Calculated properties

Crystal & Symmetry & Theory & Result \\
\hline
Y3Mg3PdPt2 & P-62m & r2SCAN & imaginary part of the dielectric constant due to interband transitions at 0.5 eV 89; imaginary part of the dielectric constant due to interband transitions at 0.75 eV 61; imaginary part of the dielectric constant due to interband transitions at 1 eV 39; imaginary part of the dielectric constant due to interband transitions at 1.25 eV 22; imaginary part of the dielectric constant due to interband transitions at 1.5 eV 15; imaginary part of the dielectric constant due to interband transitions at 2 eV 16 \\
Rh2TiIn & P4/mmm & r2SCAN & imaginary part of the dielectric constant due to interband transitions at 3 eV 20; imaginary part of the dielectric constant due to interband transitions at 5 eV 10 \\